We ran r2SCAN on ScZr$_{4}$N (C2/c) (spin polarisation off) and found that its E$_{f}$ is -0.67 eV per atom.
When Ca$_{9}$(HTe)(OH)$_{17}$ (R3m) is calculated with r²SCAN+rVV10, the E$_{f}$ is -1.94 eV per atom.
We ran r²SCAN+rVV10 on Cs$_{5}$As$_{3}$O$_{10}$ (C2/c) and found that its E$_{f}$ is -1.83 eV per atom.
We ran r2SCAN on ZnTa$_{3}$Se$_{6}$ (P6$_{3}$22) and found that its E$_{f}$ is -0.87 eV per atom.
When ZnBe$_{4}$PoTe$_{4}$ (R3m) is calculated with r²SCAN+rVV10, the E$_{f}$ is -0.38 eV per atom.
We ran r2SCAN on GdHfTaO6 (Pna21) and found that its E$_{f}$ is -3.60 eV per atom.
We ran r²SCAN+rVV10 on Bi$_{12}$Hf$_{9}$Te$_{16}$ (P$\bar{3}$) and found that its E$_{f}$ is -0.62 eV per atom.
When Ni$_{7}$Si (Fm$\bar{3}$m) is calculated with r2SCAN, the E$_{f}$ is -0.20 eV per atom.
We ran r2SCAN on CaCdAlSiAs (P3m1) and found that its E$_{f}$ is -0.50 eV per atom.
We ran r²SCAN+rVV10 on InGe$_{4}$SbTe$_{6}$ (P$\bar{3}$m1) and found that its E$_{f}$ is -0.07 eV per atom.
We ran r²SCAN+rVV10 on ordered Mg$_{0.25}$Zn$_{0.75}$Te (P$\bar{4}$3m) and found that its E$_{f}$ is -0.64 eV per atom.
We ran r2SCAN on Hf$_{3}$WC$_{4}$ (P6$_{3}$/mmc) and found that its E$_{f}$ is -0.84 eV per atom.
We ran r2SCAN on ZnSiP2 (P-4m2) and found that its E$_{f}$ is -0.35 eV per atom. Experiment gives ZnSiP2 (I-42d) a formation enthalpy of -123.9 kJ/mol.
When Ni2SnSb (P-6m2) is calculated with r²SCAN+rVV10, the E$_{f}$ is -0.28 eV per atom.
When Ca$_{3}$CdTa$_{4}$O$_{14}$ (R$\bar{3}$m) is calculated with r2SCAN, the E$_{f}$ is -3.12 eV per atom.
We ran r²SCAN+rVV10 on Zr$_{2}$B$_{3}$Bi (P$\bar{6}$m2) (spin polarisation off) and found that its E$_{f}$ is -0.85 eV per atom.